With DFT-r2SCAN, we obtain for SrIrAl4 (Cmcm) a dip position in the reflection spectrum of 400 nm and a reflectivity at the dip wavelength of 51 %. Calculations on tetragonal Y2Pt4Ge3Si (P-4m2) with DFT-r2SCAN yield a dip position in the reflection spectrum of 480 nm and a reflectivity at the dip wavelength of 37 %. Calculations on rhombohedral BaMg2Pd2Ga2 intermetallic (R-3m) with DFT-r2SCAN yield a dip position in the reflection spectrum of 420 nm and a reflectivity at the dip wavelength of 33 %. Calculations on ErPtIn (P-62m) with DFT-r2SCAN yield a dip position in the reflection spectrum of 700 nm and a reflectivity at the dip wavelength of 44 %. Calculations on orthorhombic Sc2ZnAl3 intermetallic (Fmmm) with DFT-r2SCAN yield a dip position in the reflection spectrum of 450 nm and a reflectivity at the dip wavelength of 43 %. With DFT-r2SCAN, we obtain for La3Mg7Pt4 (C2/m) a dip position in the reflection spectrum of 410 nm and a reflectivity at the dip wavelength of 43 %. With DFT-r2SCAN, we obtain for tetragonal LaBi2O4Se (P4/mmm) a dip position in the reflection spectrum of 740 nm and a reflectivity at the dip wavelength of 12 %. Calculations on tetragonal BaCaMg2 intermetallic (P4/mmm) with DFT-r2SCAN yield a dip position in the reflection spectrum of 410 nm and a reflectivity at the dip wavelength of 52 %. With r2SCAN+rVV10, we obtain for B2 thorium monotelluride a dip position in the reflection spectrum of 430 nm and a reflectivity at the dip wavelength of 26 %. Calculations on tetragonal barium ruthenium oxide (Ba3RuO7) (P4/mbm) with DFT-r2SCAN yield a dip position in the reflection spectrum of 410 nm and a reflectivity at the dip wavelength of 11 %. With DFT-r2SCAN, we obtain for Tb2InGe2 (P4/mbm) a dip position in the reflection spectrum of 530 nm and a reflectivity at the dip wavelength of 50 %. With DFT-r2SCAN, we obtain for Sr2Ge3 (Cmcm) a dip position in the reflection spectrum of 520 nm and a reflectivity at the dip wavelength of 34 %. With DFT-r2SCAN, we obtain for orthorhombic NbCuZnIn intermetallic (Pmmm) a dip position in the reflection spectrum of 660 nm and a reflectivity at the dip wavelength of 40 %. Calculations on cubic Fe2MnGa intermetallic (F-43m) with DFT-r2SCAN yield a dip position in the reflection spectrum of 630 nm and a reflectivity at the dip wavelength of 48 %. Calculations on Ca2Ga (P-62m) with DFT-r2SCAN yield a dip position in the reflection spectrum of 440 nm and a reflectivity at the dip wavelength of 43 %. With DFT-r2SCAN, we obtain for hexagonal Tc3Ir intermetallic (P63/mmc) a dip position in the reflection spectrum of 630 nm and a reflectivity at the dip wavelength of 57 %. With DFT-r2SCAN, we obtain for orthorhombic LaPt intermetallic (Pnma) a dip position in the reflection spectrum of 660 nm and a reflectivity at the dip wavelength of 39 %. With DFT-r2SCAN, we obtain for monoclinic lithium magnesium rhodium oxide (Li2MgRhO4) (P2/m) a dip position in the reflection spectrum of 570 nm and a reflectivity at the dip wavelength of 12 %. Calculations on orthorhombic Y3Cu2Ga9 intermetallic (Immm) with DFT-r2SCAN yield a dip position in the reflection spectrum of 440 nm and a reflectivity at the dip wavelength of 57 %. Calculations on tetragonal titanium copper gallium germanide (TiCuGaGe) (P4/nmm) with DFT-r2SCAN yield a dip position in the reflection spectrum of 690 nm and a reflectivity at the dip wavelength of 48 %. With DFT-r2SCAN, we obtain for trigonal MnCoZn intermetallic (P3m1) a dip position in the reflection spectrum of 520 nm and a reflectivity at the dip wavelength of 49 %. With DFT-r2SCAN, we obtain for tetragonal ZrRu3Al2 intermetallic (P4/mmm) a dip position in the reflection spectrum of 720 nm and a reflectivity at the dip wavelength of 36 %. Calculations on tetragonal Cu4AuZn4 intermetallic (I4/mmm) with DFT-r2SCAN yield a dip position in the reflection spectrum of 540 nm and a reflectivity at the dip wavelength of 56 %. With DFT-r2SCAN, we obtain for tetragonal PtZnAl4 intermetallic (I41/amd) a dip position in the reflection spectrum of 560 nm and a reflectivity at the dip wavelength of 34 %.